formula, space group, system, theory, conduction-band effective mass [mₑ]
trigonal GeSi5C6, P3m1, +3% uniaxial strain along [11-20], DFT (PBEsol), 0.40